1. AlGaInSb₃ (Imm2, orthorhombic), neutral In-on-Ga antisite defect (InGa), 30-atom cell: B3LYP theoretical widest gap near the Fermi level 1.549 eV, theoretical gap between filled and empty levels 1.549 eV